Calculated properties

With DFT-r2SCAN, we obtain for intermetallic Ag<sub>5</sub>Au<sub>3</sub>Sn (No. 44) an average volume per atom of 18.0 Å³/atom.
With DFT-PBEsol, we obtain for intermetallic MnFe<sub>3</sub>Co (No. 8) an average volume per atom of 10.8 Å³/atom.
Calculations on BaSr<sub>2</sub>FeSn<sub>2</sub>O<sub>9</sub> (No. 164) with MACE-MPA-0 (machine-learned potential) yield an average volume per atom of 13.7 Å³/atom.
Calculations on Ba2CaNi3Sn3Ge6 (Fmm2) with DFT-PBEsol yield an average volume per atom of 20.8 Å³/atom.
With DFT-PBEsol, we obtain for intermetallic La<sub>3</sub>YZn<sub>3</sub>Ga (No. 160) an average volume per atom of 24.3 Å³/atom.
Calculations on AgGaP2Se5S (P1) with HSE06+D3 yield an average volume per atom of 23.6 Å³/atom.
Calculations on intermetallic BaSrZnBi<sub>2</sub> (No. 36) with DFT-PBEsol yield an average volume per atom of 34.3 Å³/atom.
With DFT-PBEsol, we obtain for intermetallic FeRh<sub>4</sub>AuGa<sub>2</sub> (No. 123) an average volume per atom of 13.8 Å³/atom.
With DFT-PBEsol, we obtain for Zr6Ru5Pd (Immm) an average volume per atom of 17.1 Å³/atom.
With DFT-PBEsol, we obtain for Cu5Ge (C2/m) an average volume per atom of 11.9 Å³/atom.
Calculations on intermetallic CuAuAgIn<sub>2</sub> (No. 156) with PET-OMat-S (machine-learned potential) yield an average volume per atom of 20.2 Å³/atom.
With PET-OMat-S (machine-learned potential), we obtain for intermetallic Pd<sub>6</sub>Au<sub>4</sub>MgAl (No. 38) an average volume per atom of 16.1 Å³/atom.
Calculations on Al<sub>8</sub>N<sub>2</sub>P<sub>4</sub>SbAs (No. 42) with DFT-PBEsol yield an average volume per atom of 18.4 Å³/atom.
Calculations on Au<sub>6</sub>InSb (gold indium antimonide) (No. 187) with MS1 yield an average volume per atom of 18.3 Å³/atom.
With DFT-r2SCAN, we obtain for Sb<sub>5</sub>Se<sub>8</sub> (No. 216) an average volume per atom of 31.8 Å³/atom.
Calculations on Zr<sub>2</sub>TiNb<sub>2</sub>N<sub>5</sub> (zirconium titanium niobium nitride) (No. 107) with DFT-r2SCAN yield an average volume per atom of 11.1 Å³/atom.
Calculations on BiInRb2I6 (R3) with DFT-r2SCAN yield an average volume per atom of 48.7 Å³/atom.
With DFT-PBEsol, we obtain for Zr<sub>4</sub>CuSe<sub>4</sub>S<sub>4</sub> (No. 216) an average volume per atom of 21.6 Å³/atom.
Calculations on PtCoNi2Ge4 (Pm) with PET-OMat-S (machine-learned potential) yield an average volume per atom of 14.4 Å³/atom.
Calculations on TiMo6 (Fmmm) with MACE-MPA-0 (machine-learned potential) yield an average volume per atom of 15.8 Å³/atom.
With DFT-PBEsol, we obtain for PrCoGe<sub>3</sub> (praseodymium cobalt germanide) (No. 107) an average volume per atom of 17.5 Å³/atom.
With DFT-PBEsol, we obtain for intermetallic MnAgZn (No. 129) an average volume per atom of 13.4 Å³/atom.
Calculations on K<sub>2</sub>AgAuSe<sub>2</sub> (potassium silver gold selenide) (No. 38) with DFT-HSE06 yield an average volume per atom of 28.0 Å³/atom.
Calculations on intermetallic WFe<sub>2</sub>Al (No. 123) with SevenNet-0 (machine-learned potential) yield an average volume per atom of 13.1 Å³/atom.